DFT-LDA run on monoclinic BiVSe4 in P2/m, No. 10, two-dimensional (2D) nanosheet, 2 layers thick finished: work function = 5.67 eV
DFT (PBE) run on monoclinic SbAs4 in C2/m, No. 12, neutral As self-interstitial, 30-site supercell finished: density of states within about 0.4 eV of the Fermi level = 0.258 states/eV per atom
HSE06@PBE run on orthorhombic ordered Hf0.5Zr0.5O2(100) surface in Pmmn, No. 59, thickness t = 7.1 Å finished: electron affinity = 1.60 eV
DFT (PBEsol) run on Zr4ZnGeC2 in P-6m2, neutral C vacancy, 32-atom cell finished: density of states within about 0.4 eV of the Fermi level = 0.557 states/eV per atom
DFT (PBEsol) run on orthorhombic WMo2Si6(001) surface in Immm, No. 71, thickness t = 4.8 Å finished: work function = 4.82 eV
PBE+D3(BJ) run on NbWMo2S8 in Pmm2, neutral S vacancy (site 1 of 4), 24-atom cell finished: mean outward shift of the defect site's first shell of neighbours = -0.019 Å, largest shift of a host atom = 0.045 Å
revTPSS run on monoclinic InAl2AsSb2(010) surface in Cm, No. 8, thickness t = 8.7 Å finished: ionization potential = 4.93 eV
PW91 run on willemite-II trisilicon tetranitride in I-43d, No. 220, neutral H interstitial, supercell size: 28 atoms, chemical potential limit: Si-rich (remark: doubtful: it includes the strain energy of another functional's geometry) finished: formation energy = 3.34 eV
revTPSS run on monoclinic ordered In0.75Al0.25As(010) surface in Cm, No. 8, thickness t = 10.5 Å (remark: doubtful: it includes the strain energy of another functional's geometry) finished: surface energy = 0.51 J/m2
r2SCAN meta-GGA run on SnGe in F-43m finished: density of states within about 0.4 eV of the Fermi level = 0.036 states/eV per atom, shear modulus (Hill average) = 35.76 GPa, Young's modulus (Hill average) = 88.08 GPa, energy of mixing from Ge and Sn in the Fd-3m structure = 30.80 meV/atom, Poisson's ratio (Hill average) = 0.232, longitudinal speed of sound in a polycrystal = 4.306 km/s
PET-OMat-S (machine-learned potential) run on rhombohedral SnSb2S2Te2 in R-3m, No. 166 finished: shear modulus (Hill average) = 16.07 GPa, Young's modulus (Hill average) = 43.57 GPa, elastic constant C11 = 71.06 GPa, elastic constant C12 = 40.51 GPa, elastic constant C13 = 38.61 GPa, elastic constant C33 = 73.83 GPa
r2SCAN meta-GGA run on AuBe in P213, (001) surface, 9.3 Å film finished: work function = 4.74 eV
DFT-LDA run on hexagonal TiO (titanium(II) oxide) in P-62m, No. 189, (10-10)-oriented surface, thickness t = 16.0 Å finished: density of states within about 0.2 eV of the Fermi level = 0.476 states/eV per atom
r2SCAN meta-GGA run on monoclinic Pb3Sn2S5 in C2/m, No. 12, neutral Pb-site vacancy (site 2 of 2), 30-site supercell finished: mean outward shift of the defect site's first shell of neighbours = 0.143 Å, largest shift of a host atom = 0.183 Å
MACE-MPA-0 (machine-learned potential) run on Ga6P3SbAs2 in Pm finished: bulk modulus = 68 GPa
HSE06@PBE run on monoclinic ordered SnS1.5Se0.5 in Cm, No. 8, two-dimensional (2D) nanosheet, 2 layers thick finished: calculated band gap = 1.75 eV
DFT-LDA run on Ga4AlAs5 in Cm finished: electron effective mass = 0.04 m_e
DFT (PBEsol) run on baddeleyite-type hafnium(IV) oxide(001) surface, thickness t = 5.3 Å (remark: doubtful: it includes the strain energy of another functional's geometry) finished: surface energy = 1.41 J/m2
DFT (PBE) run on hexagonal PbCdSSe in P6_3mc, No. 186 (remark: doubtful) finished: mean electronic relative permittivity = 8.293, long-wavelength refractive index (mean over directions) = 2.880
HSE06@PBE run on rhombohedral ordered In0.5Al0.5Sb(11-20) surface in R3m, No. 160, thickness t = 11.1 Å finished: calculated smallest direct gap = 1.310 eV
rSCAN run on AlBAs2 in R3m, Ge substituting for B, 1 in 7 (remark: doubtful: it includes the strain energy of another functional's geometry) finished: substitution energy = -0.16 eV
DFT (PBEsol) run on monoclinic ordered Cd0.75Zn0.25Te(010) surface in Cm, No. 8, thickness t = 9.0 Å finished: surface energy = 0.24 J/m2
revPBE run on trigonal LaLuO3 (lanthanum lutetium oxide) in P3m1, No. 156 finished: hole mass (harmonic mean over directions) = 1.138 m_e
SevenNet-l3i5 (machine-learned potential) run on tetragonal W2B (tungsten hemiboride) in I4/mcm, No. 140, (101)-oriented surface, thickness t = 5.4 Å finished: surface energy = 3.76 J/m2
r2SCAN+rVV10 run on monoclinic ordered SnSe0.5Te0.5 in P2_1/m, No. 11, two-dimensional (2D) nanosheet, 2 layers thick finished: calculated band gap = 1.03 eV
PBEsol+D3 run on lithium niobate-type zinc metagermanate(11-20) surface, thickness t = 7.5 Å (remark: doubtful: it includes the strain energy of another functional's geometry) finished: surface energy = 1.71 J/m2
DFT (PBE) run on SnSiC2 in P3m1, In substituting for Sn (site 2 of 3), 1 in 9 (remark: doubtful) finished: net spin moment of the cell = 0.250 μB, largest spin moment on one atom = 0.025 μB
DFT (PBE) run on Hg4ZnTe5 in Cm, Sb substituting for Te (site 5 of 5), 1 in 15 finished: lattice constant a = 8.030 Å, lattice constant b = 4.642 Å, lattice constant c = 19.12 Å, mean distance from the doped site to its 4 nearest neighbours = 2.760 Å, change in volume per atom = -0.399 %
DFT (PBEsol) run on tetragonal tungsten silicide(001) surface, thickness t = 11.7 Å finished: mean distance to the nearest neighbour = 2.556 Å, distance between the film's outermost nuclei = 10.27 Å, shortest distance between two atoms = 2.527 Å
SCAN run on MgAl2H8 (magnesium aluminium hydride), neutral Al-site vacancy in a sheet, 44-site supercell (remark: doubtful) finished: ionization potential = 6.58 eV
DFT (PBE) run on monoclinic Ge3SSeTe(010) surface in Cm, No. 8, thickness t = 4.0 Å finished: calculated band gap = 0.93 eV
DFT (PBEsol) run on LiInS2 (lithium indium disulfide), (11-20)-cut slab, slab thickness of about 8 Å, indexed in the ordered cell, S atoms nearest the surface replaced with Se finished: ionization potential = 6.24 eV